Calculated properties

| Crystal | Space group | Theory | Result |
|---|---|---|---|
| Rh6Mn5Ge | Immm | DFT-r2SCAN | mean Bader basin volume (Mn) 10.4 Å³; mean Bader basin volume (Rh) 17.1 Å³; mean Bader basin volume (Ge) 12.5 Å³ |
| Cm4Se7S | P1 | DFT-r2SCAN | mean Bader basin volume (Cm) 19.5 Å³; mean Bader basin volume (Se) 26.1 Å³; mean Bader basin volume (S) 26.9 Å³ |